{"formula": "LiInSiO4", "sg": "Pnma", "xc": "DFT (r2SCAN)", "shear modulus [GPa]": 64, "Young's modulus E [GPa]": 161}
{"formula": "Ni3Te4", "sg": "C2/m", "xc": "DFT (r2SCAN)", "shear modulus [GPa]": 35, "Young's modulus E [GPa]": 92}
{"formula": "Li8SiO6", "sg": "P63cm", "xc": "DFT (r2SCAN)", "shear modulus [GPa]": 62, "Young's modulus E [GPa]": 149}
{"formula": "Mn3FeGe2", "sg": "Ibam", "xc": "DFT (r2SCAN)", "shear modulus [GPa]": 30, "Young's modulus E [GPa]": 81}
{"formula": "Pd6Cd2H", "sg": "Fm-3m", "xc": "DFT (r2SCAN)", "shear modulus [GPa]": 36, "Young's modulus E [GPa]": 100}
{"formula": "CaCu6In6", "sg": "Immm", "xc": "DFT (r2SCAN)", "shear modulus [GPa]": 48, "Young's modulus E [GPa]": 122}
{"formula": "MgZrNb2O8", "sg": "P2", "xc": "DFT (r2SCAN)", "shear modulus [GPa]": 59, "Young's modulus E [GPa]": 158}
{"formula": "Hg3HfSe2Cl6", "sg": "P21/c", "xc": "r2SCAN+rVV10", "shear modulus [GPa]": 10, "Young's modulus E [GPa]": 27}
{"formula": "Ba5Co5O14", "sg": "P-3m1", "xc": "DFT (r2SCAN)", "shear modulus [GPa]": 57, "Young's modulus E [GPa]": 147}
{"formula": "ScNi8P2", "sg": "C2/m", "xc": "DFT (r2SCAN)", "shear modulus [GPa]": 75, "Young's modulus E [GPa]": 199}
{"formula": "HfRuGe", "sg": "P-62m", "xc": "DFT (r2SCAN)", "shear modulus [GPa]": 102, "Young's modulus E [GPa]": 261}
{"formula": "CsLiBrCl", "sg": "P4/nmm", "xc": "r2SCAN+rVV10", "shear modulus [GPa]": 8, "Young's modulus E [GPa]": 22}
{"formula": "ruarsite (RuAsS)", "xc": "DFT (r2SCAN)", "shear modulus [GPa]": 115, "Young's modulus E [GPa]": 280}
{"formula": "HfTi3O8", "sg": "P-1", "xc": "DFT (r2SCAN)", "shear modulus [GPa]": 70, "Young's modulus E [GPa]": 182}
{"formula": "Re3Ni4", "sg": "I4/mmm", "xc": "DFT (r2SCAN)", "shear modulus [GPa]": 127, "Young's modulus E [GPa]": 333}
{"formula": "ThSbTe", "sg": "P4/nmm", "xc": "r2SCAN+rVV10", "shear modulus [GPa]": 36, "Young's modulus E [GPa]": 94}
{"formula": "Pd2Sn", "sg": "Pnma", "xc": "DFT (r2SCAN)", "shear modulus [GPa]": 22, "Young's modulus E [GPa]": 63}
{"formula": "Sr(NO3)2", "sg": "Pa-3", "xc": "DFT (r2SCAN)", "shear modulus [GPa]": 14, "Young's modulus E [GPa]": 37, "observed": "shear modulus = 13.8 GPa (298 K, Hill average of single-crystal elastic constants), Young's modulus = 36 GPa (298 K, Hill average of single-crystal elastic constants)"}
{"formula": "Sc6Al2N", "sg": "Fm-3m", "xc": "DFT-PBEsol", "shear modulus [GPa]": 58, "Young's modulus E [GPa]": 142}
{"formula": "Hf3GaO", "sg": "Cmcm", "xc": "DFT (r2SCAN)", "shear modulus [GPa]": 74, "Young's modulus E [GPa]": 193}
{"formula": "Cs3SnTe3", "sg": "C2/c", "xc": "r2SCAN+rVV10", "shear modulus [GPa]": 8, "Young's modulus E [GPa]": 20}
{"formula": "FeSiB", "sg": "Cmcm", "xc": "DFT (r2SCAN)", "shear modulus [GPa]": 89, "Young's modulus E [GPa]": 225}
{"formula": "Pr4N3", "sg": "R-3m", "xc": "DFT-PBEsol", "shear modulus [GPa]": 29, "Young's modulus E [GPa]": 79}
{"formula": "YGa2S4", "sg": "R-3m", "xc": "r2SCAN+rVV10", "shear modulus [GPa]": 14, "Young's modulus E [GPa]": 37}